{"compound": "amorphous multicomponent oxide with In, Ga and Zn cations in a mole ratio of 1:3:6", "system": "H atom (neighbours Ga at 1.64 Å (which has 3 O), In at 2.06 Å (5 O); nearest O at 2.52 and 2.70 Å) at an O vacancy with one H 2.8 Å away (charge 0; as H on metal; the missing O was bonded to 2 In, 1 Ga and 1 Zn; the metals nearest to the vacant site are In at 1.2 Å, Zn at 1.9 Å, Ga at 2.5 Å, In at 3.2 Å and Zn at 3.4 Å)", "method": "r²SCAN", "remark": "not checked against measurements; a learned potential made the glass; it may ionize in a larger cell; this form is never the stable one in HSE06", "isotropic hyperfine constant A_iso of ¹H [MHz]": 22.5, "¹H A-tensor principal value (smallest by absolute value) [MHz]": 21.2, "principal value of A(¹H) with the second-largest magnitude [MHz]": 21.4, "¹H A-tensor principal value (largest by absolute value) [MHz]": 24.9}
{"compound": "amorphous multicomponent oxide with In, Ga and Zn cations in a mole ratio of 1:4:1", "system": "H atom (neighbours Ga at 1.60 Å (which has 3 O), In at 2.06 Å (5 O); nearest O at 2.66 and 2.69 Å) at an O vacancy holding one H (charge 0; as H on metal; the missing O was bonded to 1 In and 2 Ga; nearest metals Ga at 1.7 Å, In at 2.2 Å, Ga at 2.9 Å, Ga at 3.2 Å and Ga at 3.6 Å)", "method": "r²SCAN", "remark": "not checked against measurements; a learned potential made the glass; it may ionize in a larger cell; this form is never the stable one in HSE06", "isotropic hyperfine constant A_iso of ¹H [MHz]": 4.8, "¹H A-tensor principal value (smallest by absolute value) [MHz]": 3.7, "principal value of A(¹H) with the second-largest magnitude [MHz]": 4.0, "¹H A-tensor principal value (largest by absolute value) [MHz]": 6.7}